F-Si(111) surface with each top Si atom singly terminated, etch step (*Si)2SiF2 + H2O(g) → (*Si)SiF2(OH) + *SiH (H2O breaking the Si-Si back bond; once the site has reacted with 1 F2), simulation cell of 1.15 nm²
functional: r2SCAN+rVV10
remark: an adsorbed atom starts beneath the surface; the saddle covers only a later part of the step
ΔZPE‡ (relative to the adsorbed state): 0.01 eV
zero-point energy correction to the TS energy with respect to the isolated reactants: 0.08 eV

m-HfO2(-111) surface with mixed hydroxylation, 2.3 bridging and 2.3 terminal OH per nm², reaction O-H* + Si(nPr)Cl3 → O-Si(nPr)Cl2* + HCl (first ligand exchange), A = 1.31 nm² per surface cell
functional: r2SCAN+rVV10
zero-point contribution to the forward activation energy, from the start of the path: 0.01 eV
ZPE correction to the transition state energy, referenced to the separated reactants: 0.00 eV
zero-point vibrational energy (ZPVE) correction to the reaction energy between separated reactants and separated products: -0.13 eV

crystalline SiO2 in the α-cristobalite form, (101) face, with 4.9 F atoms/nm², etch step (*O)SiF3 + H(g) → *O• + SiHF3(g) (H• breaking the last Si-O back bond, from the Si side; once the site has reacted with 2 HF), surface area of 1.63 nm² per cell
functional: r2SCAN+rVV10
zero-point energy correction to the activation barrier, relative to the adsorbed state: 0.11 eV
ZPE correction to the transition-state energy (vs. separated reactants): 0.14 eV
zero-point correction to the adsorption energy before reaction: 0.03 eV
zero-point vibrational energy correction to the overall reaction energy, separated reactants to separated products: 0.15 eV

SH/H-terminated Ge(100)-(2×1), one SH and one H per dimer, with the SH groups all on one side of the row, etch step (*Ge)2(*GeH)Ge(SH) + HF(g) + HF(g) → (*Ge)2(*GeH)GeF + HF(g) + H2S(g) (HF replacing SH, with a second HF as the proton's relay), at a site where one Ge atom starts bonded to S at 2.26, Ge at 2.45, Ge at 2.46, Ge at 2.50 Å, 1.28 nm² cell
functional: r2SCAN+rVV10
zero-point energy correction to the activation barrier, relative to the adsorbed state: -0.05 eV
ZPE correction to the transition-state energy (vs. separated reactants): 0.10 eV
zero-point correction to the co-adsorption energy of both molecules before reaction: 0.15 eV
zero-point vibrational energy correction to the overall reaction energy, separated reactants to separated products: -0.05 eV

otherwise H-covered Si(001)-2×1, with its top two layers of Ge, reaction Cl* + H* → HCl(g) (recombinative desorption) at the two atoms of one dimer (Ge-Cl and Ge-H), A = 2.36 nm² per surface cell
functional: r2SCAN+rVV10
ZPE correction to Ea: -0.07 eV
ZPE correction to the reaction energy, with separated products as the final state: -0.06 eV

β-Si3N4(0001) surface with 6.0 NH2/nm² and 6.0 NH/nm², reaction N-H* + SiMe3Cl → N-SiMe3* + HCl (first ligand exchange), A = 1.50 nm² per surface cell
functional: r2SCAN+rVV10
ΔZPE‡ (transition state minus adsorbed state): -0.07 eV
ZPE correction to the transition state energy, referenced to the separated reactants: -0.03 eV
zero-point energy correction to the adsorption energy before reaction: 0.03 eV
zero-point vibrational energy (ZPVE) correction to the reaction energy between separated reactants and separated products: -0.10 eV

4H-SiC(000-1) with single-bilayer steps and hydrogen passivation everywhere but the reaction site, reaction SiH3CH3(g) → SiH2CH3* + H* (dissociative adsorption; SiH2CH3 goes to the C atom and H to the Si atom) at an atom of a step's edge and the lower terrace's nearest (bare Si and bare C), A = 2.62 nm² per surface cell
functional: r2SCAN+rVV10
remark: the saddle may be that of another motion
ΔZPE‡ (transition state minus adsorbed state): -0.01 eV
ZPE correction to the transition state energy, referenced to the separated reactants: 0.04 eV

clean surface of amorphous InGaZnO4, etch step *Zn + *OH + HF(g) → *Zn-F + H2O(g) (HF turning OH into H2O, with its F going to Zn; once the site has reacted with 1 HF), surface area of 1.16 nm² per cell
functional: r2SCAN+rVV10
remark: one patch of a glass that a learned potential made; the saddle may be that of another motion
zero-point correction to the activation barrier (from an intermediate): 0.05 eV
ZPE correction to the transition-state energy (vs. separated reactants): 0.08 eV